Computed values

At the HISS level, a regular Si-Si bond near the interface of SiO2 on relaxed Si0.25Ge0.75(001) (0.7 Å into the Si0.25Ge0.75 from interface 2, total charge 0, reaction: Si-Si + NH3 → Si-NH2 + H-Si) (remark: one path at one site in one model; an end point may not be fully relaxed; not checked against measurements) shows an EFS relative to neutral site + NH3(g) of 0.40 eV.

According to r²SCAN+rVV10, an O vacancy near the SiO2/Si0.75Ge0.25(001) interface, Si0.75Ge0.25 coherently strained to Si (2.0 Å into the amorphous SiO2 from interface 1, total charge 0, reaction: Si-Si + NH3 → Si-NH2 + H-Si) (remark: one path at one site in one model; an end point may not be fully relaxed; may include a change elsewhere in the stack; the path dips below its end; not checked against measurements) has an EFS relative to neutral site + NH3(g) of -0.42 eV.